| Compound | Space group | Case | Method | Remark | Result |
|---|---|---|---|---|---|
| La3CuSnS7 | P63, no. 173 | - | r²SCAN | - | calculated energy band gap 2.11 eV |
| CaAu2 | Imma, no. 74 | - | r²SCAN | - | pressure coefficient dω/dp of the highest optical phonon 5.6 cm-1/GPa; Grüneisen parameter of the highest-frequency mode 2.01; minimum phonon Gruneisen parameter with a low-frequency cutoff of 50 cm-1 1.6; bulk modulus of elasticity 72 GPa |
| InAlP2 | I-42d | - | r²SCAN | - | ∂P_a/∂T at constant strain at 300 K 1.0 MPa/K; thermal pressure slope ∂P_th/∂T along b at 300 K 1.0 MPa/K; thermal pressure coefficient along the c axis at 300 K 0.96 MPa/K |
| SrCaMgAs2 | Cmc21 | - | HSE06 with spin–orbit coupling | - | thermoelectric power of the undoped crystal parallel to the a axis at 900 K -730 μV/K; intrinsic b-axis thermopower at 900 K -145 μV/K; intrinsic Seebeck coefficient along the c axis at 900 K 444 μV/K |
| ZnInGaO4 | R3m, no. 160 | O 1s level | HSE | - | core-level-to-VBM binding energy difference 526.98 eV |
| ZrAuGa | P-6m2, no. 187 | - | r²SCAN | - | Eliashberg coupling constant λ 0.32; proportion of the total e-ph coupling strength λ carried by the three lowest-lying branches 20 %; T_c 0.00 K; anisotropic superconducting transition temperature 0.00 K; Sommerfeld constant γ including the electron-phonon factor (1 + λ) 3.7 mJ/(K² mol of formula units); density of states at the Fermi level for both spins 0.39 per eV per atom |
| Ba2YGaTe5 | Cmc21, no. 36 | n-type carriers | r2SCAN with spin–orbit coupling | The undoped crystal's own electrons and holes change the coefficient by 10 μV/K or more up to 10¹⁸ per cm³ at 600 K and up to 10¹⁹ at 900 K, and the second set's often at heavier doping and lower temperature too. Those values hang on the gap, and on giving electrons and holes the same relaxation time. r2SCAN usually makes a gap too narrow. HSE06 gives these bands a gap of 0.82 eV | max. power factor/τ (Seebeck magnitude ≥ 100 μV/K, T = 300 K) 3.8 ×10¹⁰ W/(m K² s) |
| LaBi3Ti3O12 | Pc | - | HSE | - | ε_inf 5.53; refractive index 2.35; double refraction 0.065; reflectivity below the band gap 0.163; clamped-ion polarisability 35.0 Å³ per formula unit |
| CaMg2As2 | P-3m1, no. 164 | 600 K | r²SCAN | - | 50% thermal conductivity accumulation frequency at 100 nm grain size 91 1/cm; 90% thermal conductivity accumulation frequency at 100 nm grain size 149 1/cm |
| RbGa3 | I-4m2, no. 119 | 300 K | r²SCAN | - | lattice thermal conductivity κ_L 1.5 W/m·K; k_L (no isotope scattering) 1.5 W/m·K; phonon thermal conductivity for a grain size of 100 nm 1.1 W/m·K; lattice thermal diffusivity (D_lat) 0.94 mm²/s; constant-volume volumetric heat capacity ρc_v 1.62 MJ/(m³ K); mode-heat-capacity-weighted average anharmonic linewidth as a percentage of frequency 2.1 |
| BaCa2Ti2H14 | I4/mmm, no. 139 | - | r2SCAN with spin–orbit coupling | - | a-axis electrical conductivity per relaxation time σ/τ of the undoped material at 900 K 0.00019 ×10¹⁸ per Ω m s; undoped electrical conductivity over relaxation time along the c axis at 900 K 7.7e-05 ×10¹⁸ per Ω m s |
| Zn4TeSe3 | R3m | - | r2SCAN+rVV10 | - | pressure coefficient dω/dp of the highest optical phonon 4.9 cm-1/GPa; Grüneisen parameter of the highest-frequency mode 1.29; minimum phonon Gruneisen parameter with a low-frequency cutoff of 50 cm-1 -1.3; bulk modulus of elasticity 63 GPa |